{"formula": "Ba3Ca4O7", "sg": "Immm, #71", "xc": "optB88-vdW", "directional harmonic mean hole mass ⟨1/mh*⟩⁻¹ [mₑ]": 0.878}
{"formula": "alpha-beryllium oxide", "case": "-0.75% axial strain in the [0001] direction", "xc": "r2SCAN meta-GGA", "strain averaged over the two transverse directions [%]": 0.114}
{"formula": "SrCo2As2", "sg": "I4/mmm, #139", "xc": "DFT (PBEsol)", "ΔHf [eV/atom]": -0.65}
{"formula": "Zn2SnGeN4", "sg": "I-4", "case": "-0.5% uniaxial strain along [001]", "xc": "DFT (PBEsol)", "calculated band gap Eg [eV]": 0.76}
{"formula": "MgYFe4", "sg": "F-43m, #216", "xc": "HSE12s", "net spin moment [μB/atom]": 2.06}
{"formula": "NbRuPdCu", "sg": "Pmmm", "xc": "r2SCAN meta-GGA", "ΔHf [eV/atom]": -0.23}
{"formula": "silica (SiO2)", "sg": "Ibam, #72", "case": "-2.4% axial strain in the [100] direction", "xc": "r2SCAN meta-GGA", "cell length a [Å]": 4.733, "lattice parameter b [Å]": 10.74, "c lattice constant [Å]": 8.930, "D_calc [g/cm^3]": 2.636, "mean distance to the closest neighbouring atom [Å]": 1.608, "distance from oxygen to the closest atom in its first coordination shell [Å]": 1.606, "experimental value": "unstrained SiO2 (amorphous, fused quartz glass): density = 2.2 g/cm³ (293 K)"}
{"formula": "La3CuGe3", "sg": "Imm2, #44", "case": "(001) in-plane biaxial strain of -1%", "xc": "r2SCAN meta-GGA", "mean atomic volume [Å3/atom]": 24.7}